First-principles data

DD-PBE0 on HSE06 geometries gives N_i–Zr_Al in 2H-AlN (charge +1, spin 1/2, about C1 symmetry, nucleus: N with 1 N at 1.34 Å, 2 Al at 1.87 to 1.91 Å and 1 Zr at 2.16 Å, part of the defect, 1.34 Å from the atom with the most spin) (remark: the sign means little, as η is near 1) a ¹⁴N quadrupole coupling constant e²qQ/h of -3.06 MHz.